First-principles data

Ti-Co compound TiCo [P4/nmm] | DFT (PBE) | magnetic moment: 0.5 Bohr magnetons per atom